{"compound": "La₂TeSeHF", "space_group": "Imm2, no. 44", "method": "PBEsol", "incompressibility [GPa]": 77}